Calculated properties

crystal  space group  case  theory  ¹⁴N nuclear quadrupole coupling constant [MHz]  N↑ − N↓ in the atom's Voronoi cell [electrons]
beta-N₄Si₃  P6₃/m  Zn at the Si position (Zn_Si), charge 0, spin 1, about Cs symmetry, nucleus: N with 3 Si at 1.73 to 1.76 Å, 2.84 Å from the atom with the most spin, mean of 2 alike  r²SCAN on HSE06 geometries  -1.53  0.083